harmonic transition-state theory on rev-vdW-DF2 predicts that the BN(a) → B(a) + N(a) dissociation step on the Ru(10-15) facet (remark: this method missed its lab check on barriers) has a log10 of the forward rate constant in s⁻¹ (200 °C) of -2.9, a log10 of the forward rate constant in s⁻¹ (300 °C) of -0.1, a log10 of the forward rate constant in s⁻¹ (400 °C) of 1.8 and a log10 of the backward rate constant in s⁻¹ (300 °C, per site at unit coverages) of 1.2.
transition-state theory on r2SCAN+rVV10 (no better than guessing on published processes) gives the initial uptake of MoCl5 after the inhibitor 3-hexyne (100 Pa; a layer with a one-molecule gap in each cell wherever it stays) on a-MoO$_{3}$ (4.1 OH/nm², model of Mo native oxide) vs. a-SiO$_{2}$ (4.1 OH/nm²) (precursor at 10 Pa) (remark: this method missed its lab check on sticking probabilities; first steps on ideal surfaces, not a film's selectivity; one patch of a glass that a learned potential made; the limits are for a further step that takes 1 s or no time; the slab has a lower form; this approach missed its lab check on selectivity; uptake on SiO2 may be too low; uptake on oxidised Mo is rough) a lower limit of log10 of the uptake rate on oxidised Mo over that on SiO2 (550 °C) of -1.0 and a upper limit of log10 of the uptake rate on oxidised Mo over that on SiO2 (550 °C) of 1.5.
transition-state theory on r2SCAN+rVV10 predicts that the reaction [C6H13S]* + HfCl4 → Cl* + [C6H13S]HfCl3 at a full inhibitor layer of hexanethiol (bound by HexSH → C6H13S* + ½ H2; 6.1 per nm²) on pristine W(110) (1.48 nm² cell, gas at 10 Pa) (remark: not checked against measurements; a higher saddle may lie on the way; an unconfirmed saddle; with estimated vibrations) has a log10 of the net rate per site in s⁻¹, ignoring competing reactions (150 °C) of -25.1, a log10 of the net rate per site in s⁻¹, ignoring competing reactions (250 °C) of -20.5 and a log10 of the net rate per site in s⁻¹, ignoring competing reactions (350 °C) of -17.3.
r2SCAN with semicore states predicts that an O atom (bonded to 2 In and 1 Ga at 1.82 to 2.20 Å) in amorphous InGaZnO4 (cooled at 3 K/ps) (defect-free, quenched sample 7) (remark: such values missed their lab check; a learned potential made the glass) has a quadrupole coupling C_Q of ¹⁷O of 5.37 MHz.
r2SCAN+rVV10 with HSE06 band edges predicts that Hf on W's site in 2H-WS2 (P63/mmc) has a zero phonon line (hole capture at charge -2) of 0.82 eV, a relaxation energy (hole capture at charge -2) of 0.01 eV and an emission width at 300 K (hole capture at charge -2) of 0.05 eV.
rev-vdW-DF2 gives Al(CH$_{3}$)$_{2}$F on Al-terminated γ-TiAl(110) a shortest bond from adsorbate Al to surface Al of 2.63 Å, a shortest bond from adsorbate Al to surface Ti of 2.84 Å, a shortest bond from adsorbate C to surface Al of 2.20 Å, a shortest bond from adsorbate F to surface Al of 1.88 Å, a longest Al-C bond length within the adsorbate of 2.20 Å and a Al-F bond length within the adsorbate of 1.87 Å.
detailed balance with unit sticking on optB88-vdW//rev-vdW-DF2 gives iPr-dad adsorbed on Ni-terminated δ-Ni2Si(100) (axes b < a < c) (iPr-dad: 1,4-diisopropyl-1,4-diazabutadiene) (remark: the same calculation in rev-vdW-DF2 missed its lab check on binding energies) a log10 of the desorption rate constant in s⁻¹ (200 °C) of -7.4, a log10 of the desorption rate constant in s⁻¹ (300 °C) of -2.7 and a log10 of the desorption rate constant in s⁻¹ (400 °C) of 0.6.
scalar-relativistic r2SCAN gives an isolated pair of neutral Ne and Sn atoms (lowest electronic state found) a highest occupied orbital energy (1.1 Å apart) of -4.26 eV, a highest occupied orbital energy (1.2 Å apart) of -4.09 eV, a highest occupied orbital energy (1.3 Å apart) of -4.02 eV, a highest occupied orbital energy (1.4 Å apart) of -3.99 eV, a highest occupied orbital energy (1.5 Å apart) of -4.00 eV and a highest occupied orbital energy (1.6 Å apart) of -4.01 eV.
LAK on r2SCAN geometries gives a Ga atom (neighbours O at 1.82, 1.88, 1.89 and 1.92 Å; nearest metal Ga at 3.15 Å; 4.19 Å from the defect) at an O vacancy (charge +1; the missing O was bonded to 3 Ga; nearest metals Ga at 1.8 Å, Ga at 1.8 Å, Ga at 2.8 Å, Ga at 3.1 Å and Ga at 3.6 Å) in am-Ga$_{2}$O$_{3}$ (remark: not checked against measurements; a learned potential made the glass; the isotropic part lacks core polarization; this form is never the stable one in HSE06) an isotropic ⁶⁹Ga hyperfine coupling of 58.4 MHz, a principal ⁶⁹Ga hyperfine value (smallest in size) of 55.3 MHz, a principal ⁶⁹Ga hyperfine value (middle in size) of 55.3 MHz and a principal ⁶⁹Ga hyperfine value (largest in size) of 64.7 MHz.
ωB97M(2)//PBE0-D3(BJ) predicts that the gas-phase reaction BiH2(OiPr) → BiH3 + Me2CO (remark: not checked against measurements) has an activation enthalpy at 298 K (one step) of 198.0 kJ/mol.
r2SCAN with HSE06 band edges gives germanium substituting for hafnium (Ge$_{\mathrm{Hf}}$) in ordered Hf$_{0.5}$Zr$_{0.5}$O$_{2}$ (P2$_{1}$) (an ordered alloy) (remark: the carriers may be the host's own; a charge may not be stable) a highest stable charge of 2 e.
PBEsol on r2SCAN geometries predicts that a PKA on the Si sublattice of N$_{4}$Si$_{3}$ (β-Si3N4 structure, bonded to 4 N, 182-atom cell at 0 K, kicked along [-0.23 -0.31 0.54 1], 41° from pointing at a bonded neighbour, on a line that passes 0.8 Å from the N atom 3.8 Å ahead, one trajectory after a recoil of 56.3 eV) (remark: not checked against measurements; run without spin, though a magnetic state lies lower) has an energy stored in the relaxed damage of 13.84 eV.